[r2SCAN] Ag2Hf6Hg4N3 [C2/m]: modulus of rigidity = 61 GPa, modulus of elasticity = 158 GPa
[r2SCAN] Au6C4Ta5 [P-3m1]: modulus of rigidity = 85 GPa, modulus of elasticity = 225 GPa
[r2SCAN] Mo7Se8 [P-1]: modulus of rigidity = 34 GPa, modulus of elasticity = 84 GPa
[r²SCAN+rVV10] perovskite GaO3Y: modulus of rigidity = 96 GPa, modulus of elasticity = 250 GPa
[r2SCAN] Sc5Si6 [Cmmm]: modulus of rigidity = 69 GPa, modulus of elasticity = 170 GPa
[r²SCAN+U] NiO4Sr2 [I4/mmm]: modulus of rigidity = 61 GPa, modulus of elasticity = 155 GPa
[r2SCAN] Cs2LuS8Si2Y [C2]: modulus of rigidity = 9 GPa, modulus of elasticity = 24 GPa
[r2SCAN] Y4CuAu3Si4 [P63/mmc]: modulus of rigidity = 53 GPa, modulus of elasticity = 136 GPa
[r²SCAN+U] CoCu2MnO4 [P2/m]: modulus of rigidity = 52 GPa, modulus of elasticity = 140 GPa
[r2SCAN] CoMnPtSn [P4/nmm]: modulus of rigidity = 52 GPa, modulus of elasticity = 142 GPa
[r²SCAN+U] CuScTi11O24 [P-1]: modulus of rigidity = 60 GPa, modulus of elasticity = 162 GPa
[r2SCAN] Cd2Cu4MnTi6 [I4/mmm]: modulus of rigidity = 52 GPa, modulus of elasticity = 136 GPa
[r2SCAN] As6Ca8Cd7Se6 [Cm]: modulus of rigidity = 30 GPa, modulus of elasticity = 77 GPa
[r2SCAN] Ir3Pt9Tm4 [Pm-3m]: modulus of rigidity = 101 GPa, modulus of elasticity = 260 GPa
[r2SCAN] B12C2Si [Cm]: modulus of rigidity = 183 GPa, modulus of elasticity = 431 GPa
[r2SCAN] Ba2LiMg4O24P4TlW2 [C2]: modulus of rigidity = 41 GPa, modulus of elasticity = 103 GPa